DFT results

When CaGeSe₂ in No. 6 is calculated with PBEsol, quasi-harmonic to first order, the average Grüneisen parameter at 300 K (PBEsol) is 0.98 and the isochoric thermal pressure coefficient at 300 K calculated with the PBEsol functional is 1.60 MPa/K.